Calculated properties

Within DFT-PBEsol, Hf1 Mo1 N2 in P-6m2, #187 is found to have a DOS within ~0.4 eV of EF of 0.285 states/eV per atom.

Ga substituting for Al (Ga_{Al}) in Al1 Au2 Mg1 in P63/mmc, #194 (1 of 8 replaced) was studied in DFT-r2SCAN, where its DOS within ~0.4 eV of EF equals 0.204 states/eV per atom.

Within r2SCAN+rVV10, Br substituting for S (Br_{S}) (site 1 of 4) in Mo3 Re1 S8 in Pmm2, #25 (dopant: Br, 6.25%) is found to have a DOS within ~0.4 eV of EF of 0.337 states/eV per atom.

Within optB88-vdW, Rh substituting for Cr (Rh_{Cr}) in Au1 Cr2 Ga1 O4 in C2/m, #12 (ε_biaxial = -1%, strain plane (001) in the ordered-cell basis, Rh doping level 12.5%) (remark: not the ground state) is found to have a DOS within ~0.4 eV of EF of 0.205 states/eV per atom, a spin polarisation in the vicinity of the Fermi level of 20.38 %, a total spin magnetic moment of the cell of 20.09 Bohr magnetons and a maximum local spin moment of 2.645 Bohr magnetons.

TiTaNb2N4 in P3m1 was studied in rev-vdW-DF2, where its DOS within ~0.4 eV of EF equals 0.391 states/eV per atom.

Within WC, alpha-Ti in P63/mmc, #194 is found to have a DOS within ~0.4 eV of EF of 1.248 states/eV per atom.

C14 Laves phase TaCo2 was studied in DFT-PBE, where its DOS within ~0.4 eV of EF equals 1.421 states/eV per atom, its spin polarisation in the vicinity of the Fermi level equals -9.50 % and its maximum local spin moment equals 0.726 Bohr magnetons.

Within DFT-PBE, a neutral missing W atom (v_{W}) in N1 W1 in P63mc, #186 (supercell size: 36 atoms) is found to have a DOS within ~0.4 eV of EF of 0.592 states/eV per atom.

Within DFT (LDA), a neutral missing Al atom (v_{Al}) in Al2 C1 N1 Ti4 in P-3m1, #164 (supercell size: 32 atoms) is found to have a DOS within ~0.4 eV of EF of 0.554 states/eV per atom.

A15 Nb3Pb was studied in revPBE (remark: doubtful), where its DOS within ~0.4 eV of EF equals 1.069 states/eV per atom.

O substituting for N in Fe3PdN in Pm-3m (12.5% O) was studied in DFT-PBE, where its DOS within ~0.4 eV of EF equals 0.829 states/eV per atom, its spin polarisation in the vicinity of the Fermi level equals -66.31 %, its total spin magnetic moment of the cell equals 65.68 Bohr magnetons and its maximum local spin moment equals 2.614 Bohr magnetons.

Cl substituting for S (Cl_{S}) in ordered CdS0.5Se0.5 in R-3m, #166 (dopant: Cl, 25%) was studied in PBE+D3 (remark: doubtful), where its DOS within ~0.4 eV of EF equals 0.098 states/eV per atom.

Within DFT-PBEsol, C2 In2 Na1 Tl1 in P-6m2, #187 is found to have a DOS within ~0.4 eV of EF of 0.247 states/eV per atom.

ScZr3N in Cmcm was studied in rev-vdW-DF2 (remark: doubtful: the average over energy may be far from the value at the Fermi level itself, and can even change the other way), where its DOS within ~0.4 eV of EF equals 0.718 states/eV per atom.

Mo1 P1 in P-6m2, #187 was studied in MS2, where its DOS within ~0.4 eV of EF equals 0.385 states/eV per atom.

Cl substituting for Se (site 2 of 2) in Pt3S2Se4 in P-3m1 (1 in 16) was studied in revPBE, where its DOS within ~0.4 eV of EF equals 0.262 states/eV per atom.